First-principles data

1. adsorbate-free W(110), F atom (bonded to 3 W of the surface) of reacted CF2 (split into CF (on W) and F (on W)), 0.88 nm⁻² coverage: RPBE ΔSCF on r2SCAN+rVV10 geometries (remark: not checked against measurements; other products may be lower) core-level F 1s binding-energy shift (relative to F bonded to C in gaseous CF2, after adding the adsorbate-free surface's work function) -5.82 eV
2. O(2×2)/Ru(0001) surface with hcp-site O at 1/4 ML coverage, F atom (bonded to Ta; one of 4 alike) of intact adsorbed TaF5, 0.99 nm⁻² coverage: PBEsol ΔSCF on r2SCAN+rVV10 geometries (remark: not checked against measurements) core-level F 1s binding-energy shift (relative to F bonded to Ta in gaseous TaF5, a mean over 5 such atoms, after adding the adsorbate-free surface's work function) -3.31 eV